* Ca₂HgP₂ (space group I4/mmm, #139): LAK E_form -0.84 eV atom⁻¹
* Al₆PSb₅ (space group P3m1, #156): DFT (PBEsol) E_form -0.15 eV atom⁻¹